| compound | space group | functional | remark | ΔH_f [eV atom⁻¹] |
|---|---|---|---|---|
| Al1 Ti5 | No. 65 | SevenNet-l3i5 (machine-learned potential) | - | -0.2 |
| Hf1 Nb2 Si2 Zr1 | No. 107 | HSE | - | -0.8 |
| TaNi2 | Fd-3m | r²SCAN | - | -0.2 |
| Ga6 N1 P1 Sb4 | No. 25 | r²SCAN | - | -0.2 |
| Mo1 N6 Ta5 | No. 44 | PET-MAD-S 1.6 (machine-learned potential) | - | -1.2 |
| Al4NAs2P | I-4 | RPA@r2SCAN | - | -0.8 |
| Pb2 Se3 Sn4 Te3 | No. 12 | MS-PBEl | doubtful: it includes the strain energy of another functional's geometry | -0.3 |
| Hf2 Se8 Sn1 Ti1 | No. 12 | r²SCAN | doubtful: it includes the strain energy of another functional's geometry | -1.2 |
| S5 Ta2 | No. 65 | GGA-PBEsol | - | -0.7 |
| Al1 Sn1 Ti6 | No. 123 | BEEF-vdW | - | -0.3 |
| Hf1 Sn1 Zr1 | No. 129 | optB88-vdW | - | -0.4 |
| Ca1 Mg2 S3 | No. 71 | r²SCAN | - | -1.9 |
| Cu1 Ni2 Ta1 | No. 47 | SCAN | doubtful: it includes the strain energy of another functional's geometry | -0.1 |
| Sr2MnO3 | Immm | HSE | - | -2.4 |
| Hf1 Se2 Te2 Ti1 | No. 10 | optB88-vdW | - | -1.1 |
| N1 V6 | No. 162 | r²SCAN | - | -0.3 |
| Ag1 Cu1 | No. 221 | WC | - | 0.1 |
| C4 Mo3 Zr3 | No. 5 | GGA-PBEsol | - | -0.4 |
| As2 S2 Se1 | No. 160 | rev-vdW-DF2 | - | -0.2 |
| Ni1 Pd1 Pt2 | No. 123 | DFT-LDA | doubtful | -0.1 |
| Al1 As3 Ga3 P1 | No. 38 | r²SCAN | - | -0.5 |
| C3 N1 Ti3 V1 | No. 38 | SevenNet-l3i5 (machine-learned potential) | - | -1.0 |
| Ge4 Lu1 Nb1 | No. 38 | PET-OMAD-S (machine-learned potential) | - | -0.5 |
| TaPd | P4/nmm | HSE | - | -0.5 |
| Al7 B1 Zr4 | No. 187 | HSE | - | -0.4 |
| As1 Ga2 In4 Sb5 | No. 156 | GGA-PBEsol | - | -0.1 |
| YScOSe2 | P4/nmm | r²SCAN | - | -2.6 |
| Ag2SnSe2Te | Cmc21 | GGA-PBEsol | - | -0.1 |
| antiperovskite Er₃InN | - | MACE-MPA-0 (machine-learned potential) | - | -1.0 |
| S2 Se2 Sr5 Te1 | No. 8 | PET-MAD-S 1.6 (machine-learned potential) | - | -2.3 |
| C2 Hf1 Nb1 | No. 187 | HSE | - | -0.6 |
| Al1 Ni3 Pt4 | No. 139 | GGA-PBEsol | - | -0.4 |